NbF2Cl2 in No. 13, pressure: 4.5 GPa by r2SCAN+D3(BJ) -> mean atomic volume 17 Å³ per atom